DFT results

Crystal; Symmetry; Method; Result
Ni3Sn-type ZrNi₃; -; r2SCAN meta-GGA; "temperature coefficient of resistivity at 300 K 0.38 % per K; 77 K resistivity 2.7 μΩ-cm; current-weighted electron mean free path at 300 K 41 nm; τ_Drude (300 K) 39 fs; electronic contribution to the thermal conductivity at 300 K (Wiedemann–Franz law) 34 W/(m·K); unscreened plasma frequency 2.4 eV"
tetragonal NiIrZn₂; No. 123; r2SCAN meta-GGA; "temperature coefficient of resistivity at 300 K 0.35 % per K; 77 K resistivity 0.88 μΩ-cm; 8 nm wire resistivity at 300 K along the best of three axes 17 μΩ-cm; current-weighted electron mean free path at 300 K 28 nm; τ_Drude (300 K) 33 fs; electronic contribution to the thermal conductivity at 300 K (Wiedemann–Franz law) 160 W/(m·K)"
orthorhombic Y₃Ru₂Ge₃; No. 63; r2SCAN meta-GGA; "temperature coefficient of resistivity at 300 K 0.36 % per K; 77 K resistivity 13 μΩ-cm; 8 nm wire resistivity at 300 K along the best of three axes 69 μΩ-cm; current-weighted electron mean free path at 300 K 4.6 nm; τ_Drude (300 K) 13 fs; electronic contribution to the thermal conductivity at 300 K (Wiedemann–Franz law) 9.4 W/(m·K)"
monoclinic Nb₇P₄; No. 12; DFT (PBEsol); "temperature coefficient of resistivity at 300 K 0.38 % per K; 77 K resistivity 12 μΩ-cm; 8 nm wire resistivity at 300 K along the best of three axes 97 μΩ-cm; current-weighted electron mean free path at 300 K 2.5 nm; τ_Drude (300 K) 8.0 fs; electronic contribution to the thermal conductivity at 300 K (Wiedemann–Franz law) 7.8 W/(m·K)"